Simulation summary

At the HSE06 level, the (Al_Sn–In_Sn) defect complex in cassiterite (SnO2) (lowest-energy structure taken separately for each charge) (remark: the supercell may bias an open shell's anisotropy; not checked against measurements) shows a dΔE_f/dε for (001) in-plane biaxial strain (positive in tension), q = -1, ε_F = 0 at the VBM of 8 meV/% and a strain derivative of the defect formation energy under uniaxial tension along [100], charge state -1, Fermi level at the VBM of 2 meV/%.
At the DD-r2SCAN level, the (Sr_Hf–Cu_i) defect complex in monoclinic HfO2 (lowest-energy structure taken separately for each charge) (remark: the supercell may bias an open shell's anisotropy; not checked against measurements) shows a dE_f/dε for biaxial strain in the (001) plane, tension positive, q = 0 of -383 meV/% and a dE_f/dε (uniaxial stress ∥ [100], tensile ε > 0, q = 0) of -206 meV/%.
At the DD-r2SCAN level, the (Ga_Si–Sn_Si) defect complex in alpha-quartz SiO2 [P3221, No. 154] (lowest-energy structure taken separately for each charge) (remark: the supercell may bias an open shell's anisotropy; not checked against measurements) shows a dE_f/dε for biaxial strain in the (001) plane, tension positive, q = 0 of -89 meV/%, a minimum ∂E_form/∂ε over orientations, uniaxial tension along [100] with lateral relaxation, charge state 0 of -63 meV/% and a dE_f/dε for uniaxial stress ∥ [100] (ε > 0 in tension, q = 0, max. over orientations) of -19 meV/%.